Calculated properties

Task: estimate the HSE06 result for Hf29TiO32N18 in Cm.
Answer: computed energy gap including spin-orbit interaction 1.22 eV